[r2SCAN ΔSCF] ZnO (zinc oxide), titanium incorporated on the zinc sublattice (Ti_Zn), charge +2, atom: Zn with 4 O at 1.94 to 2.10 Å, 3.3 Å from the defect (remark: such values missed their lab check, which had only other elements): Zn 2p core-electron binding energy shift (ΔCEBE) relative to the pristine lattice = 1.04 eV, initial-state contribution to the Zn 2p core-level shift relative to the perfect crystal = 1.08 eV, final-state term of the Zn 2p CLS (referenced to the defect-free bulk) = -0.04 eV
[r2SCAN on r2SCAN+rVV10 geometries] adsorbate-free Ru (0001) facet, surface Ru atom (bonded to 9 Ru, and to 2 C of the adsorbate; 0.1 Å above the adsorbate-free surface's top heavy atom) beside intact adsorbed RuCpEt(CO)2, surface concentration Γ = 0.99 nm⁻² (remark: at best metastable, as a reacted form is lower): Ru Bader charge (ground state) = 0.12 e, net Bader charge of the core-ionized ruthenium atom, core-hole charge included = -0.16 e
[r2SCAN meta-GGA] Si3Ge (space group P-4m2) in which As replaces 0.694% of the Si atoms (2.5×10²⁰ cm⁻³), ordered alloy, periodic array of neutral dopants, site beside 2 Si and 2 Ge, at the undoped r2SCAN lattice, site symmetry mm2, no spin-orbit coupling (remark: the same calculation in HSE06 missed its lab check; another form is close in energy, and other methods may prefer it; the sampled k-points may miss some valleys): Fermi energy EF above the valence-band maximum (VBM) = 0.797 eV, electron effective mass from the plasma frequency = 0.437 m_0, unscreened plasma energy ħω_p = 0.890 eV
[HSE06 (partly with r2SCAN force constants) + T-matrix and Boltzmann transport] GaAs (gallium arsenide), cobalt incorporated on the gallium sublattice (Co_Ga), defect density 1e20 cm-3, -1 charge state, 3 unpaired spins, 300 K, BTE-RTA, electron-phonon scattering not included (remark: the same calculation in r2SCAN missed its lab check on dopants that give free carriers; the defect's scattering is probably a little low; leaves out scattering by the defect's spin or reorientation; the change in the bonds probably reaches beyond the atoms calculated): upper cutoff frequency for 50% of the cumulative phonon thermal conductivity = 1.8 THz, cutoff phonon mean free path for 50% accumulation of κ_lat = 180 nm
[PBE0-D3(BJ)] gas-phase reaction In(OiPr)3 → In(OH)(OiPr)2 + propene (remark: not checked against measurements): Δ‡H at 298 K (one step) = 242.9 kJ/mol, entropy change from reactants to transition state at 298 K and 1 bar, one step = 25 J/(mol K)
[ωB97M-V//r2SCAN+rVV10] amorphous SiO2 surface with an OH density of 4.1 nm⁻², tris(dimethylamino)silane adsorbed, surface cell area 1.45 nm² (remark: not checked against measurements; one patch of a glass that a learned potential made; the slab has a lower form): molecular E_ads, negative for exothermic adsorption = -1.24 eV
[r2SCAN+rVV10] Pca2_1 Hf0.5Zr0.5O2:Nb with 12.5% Nb and 3.12% charge-compensating vacancies, both on the cation sublattice, fully relaxed, single Zr14Hf13Nb4O64 SQS: εr^S (static, mean) = 25.4, static dielectric constant along the long a axis at fixed strain = 22.0, static dielectric tensor component ε22 at constant strain = 25.8, static dielectric constant along the polar c axis at fixed strain = 28.2
[PBE0-D3(BJ)//ωB97X-D3(BJ)] gas-phase dissociative ionization e⁻ + Mo(NtBu)H2 → MoH2⁺ (rearranged) + NtBu + 2 e⁻ (remark: not checked against measurements): thermochemical onset at 0 K = 11.38 eV
[ωB97M-V//PBE0-D3(BJ)] gaseous MgI: ground-state 2S+1 = 2
[B2GP-PLYP-D3(BJ)//ωB97X-D3(BJ)] gas-phase ion-pair formation e⁻ + AlCl2(hfac) → AlCl(hfac)⁺ + Cl⁻ + e⁻, hfac: hexafluoroacetylacetonato (remark: not checked against measurements): thermochemical onset at 0 K = 8.29 eV
[TASK on r2SCAN+rVV10 geometries] shorted FeCAP made of (001)-oriented Pca21 Hf0.5Zr0.5O2 and Rh(110) electrodes, monodomain ordered-alloy ferroelectric 8 cation layers thick, fcc Rh constrained to its in-plane lattice, abrupt interfaces, polarization with respect to Fm-3m fluorite (remark: not checked against measurements): out-of-plane internal field E_int in the film (positive if parallel to the polarization) = 0.8 MV/cm
[LAK on r2SCAN geometries] a-InGaZnO (In:Ga:Zn = 3:1:2), O atom (bonded to 2 In and 1 Ga; 2.82 Å from the defect) at interstitial H (charge -1; as a hydroxyl; nearest metals Zn at 2.4 Å, Zn at 2.4 Å, In at 2.6 Å, In at 2.7 Å and In at 2.9 Å) (remark: such values missed their lab check; a learned potential made the glass; the structure isn't a minimum in HSE06; it may ionize in a larger cell; metals trap two of the electrons, and in HSE06 such forms are almost never as stable as charge +1; includes a lasting rearrangement of the glass): nuclear quadrupole coupling constant C_Q of ¹⁷O = 3.84 MHz
[LAK on r2SCAN geometries] low-density amorphous InGaZnO4 (5.24 g/cm³), O atom (bonded to 2 Ga and 2 Zn; 3.37 Å from the defect) at interstitial H (charge -1; as a hydroxyl; nearest metals Zn at 2.4 Å, Zn at 2.4 Å, Ga at 2.7 Å, In at 3.0 Å and Zn at 3.4 Å) (remark: such values missed their lab check; a learned potential made the glass; metals trap two of the electrons, and in HSE06 such forms are almost never as stable as charge +1; includes a lasting rearrangement of the glass): nuclear quadrupole coupling constant C_Q of ¹⁷O = -2.80 MHz
[r2SCAN+rVV10//rev-vdW-DF2] CH3C(CH2)NH2(a) → CH2C(CH2)NH2(a) + H(a) on the Cu(111) facet (remark: the same calculation in rev-vdW-DF2 missed its lab check): Ea from the adsorbed reactant = 1.03 eV, TS energy vs. gas-phase reactant = -0.04 eV
[r2SCAN+rVV10] amorphous Al2O3 surface with an OH density of 7.2 nm⁻², reaction O-H* + MoO2Cl2 → O-MoO2Cl* + HCl at a full inhibitor layer of dichlorodimethylsilane (bound by SiMe2Cl2 + H* → SiC2H6Cl* + HCl; 3.6 per nm²), surface cell area 1.11 nm² (remark: one patch of a glass that a learned potential made; the slab has a lower form): transition-state H–Cl distance (reacting atoms) = 1.34 angstrom, transition-state Mo–O distance (reacting atoms) = 1.98 angstrom, transition-state O–H distance (reacting atoms) = 1.65 angstrom, transition-state Mo–Cl distance (reacting atoms) = 2.74 angstrom
[optB88-vdW//rev-vdW-DF2] reaction Al(Me-amd)I2* → Al(Me-amd)I* + I* on Al-terminated θ-CuAl2(001), Me-amd: N,N'-dimethylacetamidinate (remark: this method puts whole depositions too far uphill): ΔE_rxn (species adsorbed separately) = -0.17 eV
[B3LYP-D4/C-PCM] intermediate in the aqueous cleavage of the Si-C bond of Si(CH3)2(OH)-CH3 (a cluster model of a low-k organosilicate) by water, 3 further explicit waters, in pure water, dissociative path; at this point: with the bond broken and nothing in its place: Si–C(leaving group) distance = 3.173 angstrom
[HSE06 hybrid DFT] baddeleyite-type hafnium oxide, complex of hydrogen in an interstitial position and interstitial oxygen (H_i–O_i), charge 0, spin 1/2, about C1 symmetry, nucleus: H with 1 O at 0.97 Å and 1 Hf at 2.52 Å, part of the defect, 2.28 Å from the atom with the most spin (remark: this charge is never the stable one): A_iso(¹H) = -18.4 MHz, ¹H anisotropic hyperfine constant b (A∥ = a + 2b) = 13.9 MHz, integrated spin magnetization in the atom's Voronoi volume = 0.002 electrons, Ns↑ − Ns↓ in the atom's PAW sphere = -0.004 electrons, p-projected spin magnetization within the atom's PAW sphere = 0.002 electrons
[r2SCAN meta-GGA] w-AlN:Lu with Lu at 16.7% of cation sites, (0001) thin film under -3% biaxial strain, one quasirandom Al40Lu8N48 supercell, monodomain state (remark: not checked against measurements): e33 piezoelectric coefficient = 1.08 C/m², e31 piezoelectric coefficient = -0.75 C/m², e15 piezoelectric coefficient = -0.54 C/m², effective e31 of a clamped film = -1.13 C/m²
[HSE06-D3(BJ)//r2SCAN+rVV10] hydroxylated m-ZrO2(-111) with 4.5 bridging OH/nm², reaction butanal → butanal* (bound by its C and its O), surface cell area 1.33 nm² (remark: r2SCAN+rVV10 missed its lab check on barriers): ETS relative to the separated reactants = -1.10 eV
[RPBE on rescaled rev-vdW-DF2 geometries] As_Si defect 3.0 Å beneath the Co/Si-terminated (100) surface of CoSi (remark: the same calculation in rev-vdW-DF2 missed its lab check on pure metals; the clean slab may be magnetic): ΔE_sub (As from AsH3(g) − 3/2 H2(g), Si to Si(s)) = 1.00 eV
[r2SCAN+rVV10] monoclinic HfO2 (space group P21/c) in which yttrium substitutes for 6.25% of the cations, filling one by one consecutive cation layers normal to b of the polar phase, and 1.56% of the oxygen sites are left empty to compensate, Hf30Y2O63 cell at its equilibrium lattice parameters (remark: not checked against measurements): calculated VBM–CBM gap (counting any defect levels) = 4.0 eV
[r2SCAN+rVV10//rev-vdW-DF2] F adatom overlayer on Al/Co-terminated CoAl(110), supercell area of 0.91 nm² (remark: not checked against measurements; lies above a mixture of thinner and denser layers in rev-vdW-DF2; the slab's lower magnetic state isn't used): adlayer formation energy per adsorbate at 6.6/nm², with gas-phase F2 as the reference state = -3.95 eV
[HSE06-D3(BJ)//r2SCAN+rVV10] H/Si(110) at a coverage of one H on every top-layer Si atom, etch step (*Si)(*SiH)2Si(OH) + H2O(g) + NH3(g) → (*Si)(*SiH)Si(OH)2 + *SiH2 + NH3(g) (H2O breaking the Si-Si chain bond, with NH3 as the proton's relay), cell area 1.25 nm² (remark: its k-points omit Γ, so the gap may be too wide): E_LUMO of the reacted slab (E_vac = 0, any gas product removed) = -2.83 eV
[harmonic transition-state theory on RPBE//rev-vdW-DF2] dissociation of adsorbed SiH2I2 into SiHI2* and H* on Si-terminated t-MoSi2(112) (tetragonal): log₁₀(k_−1/s⁻¹), reverse step, per site with θ = 1 for each reacting adsorbate, T = 300 °C = 0.0, reactive sticking coefficient at 300 °C (log10) = -8.6
[rev-vdW-DF2] elementary step SiCl2CH3* + * → CH3* + SiCl2* on Co(0001): length of the breaking C-Si bond in the transition state = 2.23 angstrom, imaginary frequency of the transition state (magnitude, rigid slab) = 187 cm-1, net atomic Bader charges summed over the adsorbate in the transition state = -0.14 e, ZPE difference between transition state and initial state = -0.05 eV
[RPBE//rev-vdW-DF2] Ir(EtCp)(cod) adsorbed on Al/Ir-terminated IrAl(110) precovered with 4.5 Al per nm², 1.79 nm² cell, cod: 1,5-cyclooctadiene (remark: the same calculation in rev-vdW-DF2 missed its lab check on clean surfaces; it binds differently on the clean surface): ΔΔE_ads vs. clean surface (positive = weaker binding) = -1.74 eV
[r2SCAN ΔSCF on r2SCAN+rVV10 geometries] bare CoSi2(111) slab whose topmost trilayer is Si–Co–Si, Cl atom (bonded to Si; one of 2 alike) of intact adsorbed SiCl2, surface concentration Γ = 0.91 nm⁻² (remark: its lab check passed, but had no case like this): Cl 2p3/2 core-level binding energy (CLBE, Fermi-level reference, aligned to one measured peak) = 198.91 eV
[ωB97M-V//ωB97X-D3(BJ)] reaction RhF2(g) + e⁻ → RhF(g) + F⁻(g) (remark: not checked against measurements): thermochemical onset at 0 K = 0.98 eV
[r2SCAN meta-GGA] HfN (hafnium nitride) (Fm-3m, #225), fully relaxed (001)[110] shear deformation: frequency of the softest non-translational phonon mode in a small supercell under 24.5% shear strain (negative values denote imaginary modes) = 1.87 THz
[rev-vdW-DF2] one chlorine atom incorporated on the ruthenium sublattice of RuAl at 1.3 Å below the aluminum-terminated (100) face (remark: metastable, as the impurity lies over 1 eV lower away from the site): height of Cl relative to the top atomic plane of the clean surface = -1.56 angstrom, off-site relaxation distance of chlorine = 0.64 angstrom, shortest Cl–Al distance = 2.32 angstrom, shortest Cl–Ru distance = 2.51 angstrom, Bader charge on Cl = -0.90 e, max. host atom displacement = 0.45 angstrom
[r2SCAN+rVV10] monoclinic (P21/c) HfO2 with Al on 6.25% of the cation sites and Nb on 6.25% of the cation sites, clamped to the polar phase's (001) plane at 0% biaxial strain, in its own lowest orientation, one quasi-random Hf28Al2Nb2O64 cell: V per cation = 33.64 Å³, average in-plane normal stress, (σ1 + σ2)/2, tension positive = 1.2 GPa